- La10Ga3Ge3 (P-62m): r2SCAN distance between the nearest lanthanum and germanium atoms 3.09 Å, distance between the nearest lanthanum and gallium atoms 3.16 Å
- Ba8Pt3Cu (R-3m): r2SCAN+rVV10 distance between the nearest barium and platinum atoms 3.10 Å, distance between the nearest barium and copper atoms 3.20 Å